DFT results

## Sc3Ga2Al2N7 (R-3m, #166)
GGA-PBEsol results
remark: doubtful
mean high-frequency relative permittivity: 9.264
long-wavelength index of refraction (isotropic average): 3.044

## CsTlCu2Br3Cl (P1, #1), +2.4% biaxial strain in the (001) plane
r2SCAN+D4 results
mean high-frequency relative permittivity: 3.351
long-wavelength index of refraction (isotropic average): 1.831

## Ag5BrI4 (I4/mmm, #139), +2% biaxial strain in the (110) plane, other dimensions held
r²SCAN results
mean high-frequency relative permittivity: 6.014
long-wavelength index of refraction (isotropic average): 2.452

## CaPtSe6 (P-1, #2)
r²SCAN results
remark: doubtful
mean high-frequency relative permittivity: 7.829
long-wavelength index of refraction (isotropic average): 2.798

## Sc4La3BiO12 (P1, #1)
r²SCAN results
mean high-frequency relative permittivity: 4.858
long-wavelength index of refraction (isotropic average): 2.204

## Cs2K2AuCl3 (P4/mmm, #123)
DFT-LDA results
mean high-frequency relative permittivity: 2.994
long-wavelength index of refraction (isotropic average): 1.730
extraordinary minus ordinary refractive index: 0.094

## FrRb2Ag3Bi2 (R-3m)
GGA-PBEsol results
remark: doubtful
mean high-frequency relative permittivity: 9.598
long-wavelength index of refraction (isotropic average): 3.098

## Cs2RbKI4 (Cmmm)
r2SCAN+D4 results
mean high-frequency relative permittivity: 2.669
long-wavelength index of refraction (isotropic average): 1.634

## Rb2AgAlBr6 (Fm-3m, #225)
GGA-PBEsol results
remark: doubtful
mean high-frequency relative permittivity: 4.161
long-wavelength index of refraction (isotropic average): 2.040

## CsLi2Sb (Fm-3m, #225)
GGA-PBEsol results
remark: doubtful
mean high-frequency relative permittivity: 10.10
long-wavelength index of refraction (isotropic average): 3.178

## Rb2I2BrCl3 (R3m, #160)
r²SCAN results
mean high-frequency relative permittivity: 3.272
long-wavelength index of refraction (isotropic average): 1.809
extraordinary minus ordinary refractive index: 0.515

## BaMg5P4 (P-3m1), +2.25% uniaxial strain along [1-100]
r2SCAN+D4 results
mean high-frequency relative permittivity: 7.683
long-wavelength index of refraction (isotropic average): 2.772

## NaTlSSe (I212121, #24)
r²SCAN results
remark: doubtful
mean high-frequency relative permittivity: 5.610
long-wavelength index of refraction (isotropic average): 2.369

## 2H-ScCuO2, +2% uniaxial strain along [0001]
DFT-LDA results
mean high-frequency relative permittivity: 6.052
long-wavelength index of refraction (isotropic average): 2.460
extraordinary minus ordinary refractive index: -0.134

## KAlSi (P63/mmc, #194)
GGA-PBEsol results
remark: doubtful
mean high-frequency relative permittivity: 14.45
mean κ_lat (T = 300 K): 6.820 W/(m K)
phonon thermal conductivity perpendicular to the c-axis at 300 K: 9.134 W/(m K)
average lattice thermal conductivity of the isotopically pure crystal at 300 K: 6.920 W/(m K)
long-wavelength index of refraction (isotropic average): 3.801

## Zn3CdAs4O14 (P1, #1)
GGA-PBEsol results
mean high-frequency relative permittivity: 3.923
long-wavelength index of refraction (isotropic average): 1.981